| Crystal | System | Functional | Remark | Result |
|---|---|---|---|---|
| the reaction SiF* → F* + Si* on Mo(321) | - | harmonic transition-state theory on rev-vdW-DF2 | this method missed its lab check on barriers | decadic logarithm of the forward rate coefficient in s⁻¹ at 200 °C 7.5; decadic logarithm of the forward rate coefficient in s⁻¹ at 300 °C 8.4; decadic logarithm of the forward rate coefficient in s⁻¹ at 400 °C 9.0; log10(k_rev/s⁻¹) at 300 °C, per site at unit coverages 2.4 |
| reaction Ru(C6H6)(chd)* + O* → Ru(cyclo[CH2CHCHCHCHCH])(C6H6)* + OH* on Ru(0001) precovered with 7.5 O per nm² | 1.59 nm² cell, chd: 1,3-cyclohexadiene | harmonic transition-state theory on rev-vdW-DF2 | this method missed its lab check on clean surfaces' barriers; may be too fast, as any rise to the separated fragments isn't counted | log₁₀(k_1/s⁻¹), forward step, per site with θ = 1 for each adsorbed reactant, T = 200 °C -1.1; log₁₀(k_1/s⁻¹), forward step, per site with θ = 1 for each adsorbed reactant, T = 300 °C 1.4; log₁₀(k_1/s⁻¹), forward step, per site with θ = 1 for each adsorbed reactant, T = 400 °C 3.2 |
| COOH(a) → CO(a) + OH(a) on the iridium (111) surface | - | harmonic transition-state theory on RPBE//rev-vdW-DF2 | - | decadic logarithm of the forward rate coefficient in s⁻¹ at 200 °C 9.3; decadic logarithm of the forward rate coefficient in s⁻¹ at 300 °C 10.0; decadic logarithm of the forward rate coefficient in s⁻¹ at 400 °C 10.5; log10(k_rev/s⁻¹) at 300 °C, per site at unit coverages 6.1 |
| CHC(O)CCHCHC(a) → CCHCHCCO(a) + CH(a) on the rhodium (211) surface | - | harmonic transition-state theory on RPBE//rev-vdW-DF2 | - | decadic logarithm of the forward rate coefficient in s⁻¹ at 200 °C 6.5; decadic logarithm of the forward rate coefficient in s⁻¹ at 300 °C 7.7; decadic logarithm of the forward rate coefficient in s⁻¹ at 400 °C 8.7; log10(k_rev/s⁻¹) at 300 °C, per site at unit coverages 2.6 |